We ran r2SCAN on B3 O6 Y1 (No. 72) and found that its minimum B–O interatomic distance is 1.33 angstrom and its minimum Y–O interatomic distance is 2.38 angstrom.

We ran r2SCAN on double perovskite Sr2InTaO6 and found that its avg. Bader charge (Sr) is 1.63 e, its avg. Bader charge (In) is 1.99 e, its avg. Bader charge (Ta) is 3.00 e and its avg. Bader charge (O) is -1.37 e.

When As2 Ra1 Si1 (No. 122) is calculated with HSE06, the theoretical E_g is 1.19 eV.

We ran r2SCAN on AgZrSnS4 (Imma) and found that its theoretical E_g is 0.00 eV.

We ran r2SCAN on Ag1 Ba1 Cu1 F6 (No. 149) and found that its ab-plane effective electron mass is 4.0 m_0 and its electron mass parallel to the c-axis is 9.1 m_0.

When C6H6CdINO3 (No. 2) is calculated with r2SCAN+rVV10 shifted to the HSE06 gap, the static refractive index n(0) is 1.78, the high-frequency relative permittivity is 3.18, the index of refraction at 589 nm is 1.83, the Δn(λ → ∞) is 0.228, the birefringence at a wavelength of 589 nm is 0.252 and the Abbe no. is 26.

When Zr5Fe4Rh (P4/mmm) is calculated with r2SCAN, the number of 4d electrons per zirconium atom in filled states is 3.1, the occupied Zr 4d band center relative to the Fermi level is -2.21 eV, the number of 3d electrons per iron atom in filled states is 6.8, the occupied Fe 3d band center relative to the Fermi level is -1.81 eV, the number of 4d electrons per rhodium atom in filled states is 8.3 and the occupied Rh 4d band center relative to the Fermi level is -3.16 eV.

When NaCeSeS (R3m) is calculated with r2SCAN+rVV10, the avg. Bader charge (Na) is 0.86 e, the avg. Bader charge (Ce) is 1.84 e, the avg. Bader charge (Se) is -1.32 e and the avg. Bader charge (S) is -1.37 e.